DFT results

MnCaNaO<sub>4</sub> [Cmcm] was studied in r²SCAN+U, where its Curie-Weiss temperature θ<sub>CW</sub> equals -0.95 K.
Within r2SCAN, AlCu<sub>2</sub>La<sub>5</sub> [I4/mcm] is found to have a Curie-Weiss temperature θ<sub>CW</sub> of 27 K.